As measured, FeSi (P213) has a formation enthalpy of -0.409 eV/atom (298 K). With r²SCAN, we obtain for B2 FeSi a ΔH_f of -0.27 eV atom⁻¹.

With r²SCAN, we obtain for the Nd-Hf-Al compound NdHfAl2 (space group P2_1/m) (remark: 4f moments left out) a magnetization M of 0.00 μ_B/atom.

Calculations on barium molybdenum tin arsenide (Ba2MoSnAs4) (space group P2_1/m) with r²SCAN yield a density of 5.33 g/cm3, a decomposition energy (negative if stable) of 156 meV atom⁻¹ and a cohesive energy per atom of 3.73 eV atom⁻¹.

With r²SCAN, we obtain for TaIr (space group Cmcm) a density of 18.88 g/cm3, a cohesive energy per atom of 8.19 eV atom⁻¹ and a total DOS at the Fermi energy of 0.519 per eV per atom.

With r²SCAN, we obtain for silver indium hafnium oxide (Ag3InHfO5) (space group Cm) a volume per atom of 13.8 Å3/atom.

With r²SCAN, we obtain for Ba5CuC2O2 (space group Pm) (remark: the magnetic order is undecided) a site magnetic moment (max.) of 0.04 μB, a magnetization of 0.02 T and a modulus of the electron spin polarization P(E_F) of 14 %.

With r²SCAN, we obtain for lithium nickel copper nitride (Li6Ni2CuN3) (space group P-3m1) a magnetic energy difference ΔE = E_other − E_FM (lowest-energy other order) of -23 meV per magnetic atom.

With r²SCAN, we obtain for the (001) surface of Y6Co3Ni (space group Cm) a specific surface energy of 0.73 J/m^2.